Simulation summary

Within r2SCAN meta-GGA, amorphous tantalum zirconium bismuth gallium oxide (Zr/(Ta+Zr+Bi+Ga) = 0.27, Bi/(Ta+Zr+Bi+Ga) = 0.24, Ga/(Ta+Zr+Bi+Ga) = 0.06) (remark: a learned potential made the glass) is found to have a static dielectric constant of 23.115.
MoCoP (No. 62) was studied in r2SCAN with spin–orbit coupling, where its magnetic anisotropy energy equals 0.023 meV per magnetic atom.